Simulation summary

Formula  Symmetry  Case  Functional  Result
rhombohedral GeHfO3  R3m  -  DFT-PBEsol  hole effective mass (harmonic mean over directions) 1.360 m0
NbSeSH  P3m1  3 + 3 superlattice  r2SCAN+D3(BJ)  hole effective mass (harmonic mean over directions) 1.060 m0; G_Hill 36.92 GPa; VRH Young's modulus 91.15 GPa; Voigt-Reuss-Hill Poisson ratio ν_VRH 0.234